First-principles data

monoclinic HfO₂ (#14), nearest-neighbor Ti_Hf–F_O pair, charge -1, spin 1, on the O site with 3 Hf at a mean 2.08 Å, about C1 symmetry, nucleus: Hf with 7 O at 2.06 to 2.25 Å, 4.0 Å from the atom with the most spin by DD-PBE0 on HSE06 geometries (remark: hardly checked against measurements for such a metal; the isotropic part lacks core polarization) -> Hf-177 isotropic HFCC 2.65 MHz, ¹⁷⁷Hf dipolar HFC A_dip (A∥ = A_iso + 2A_dip) 0.21 MHz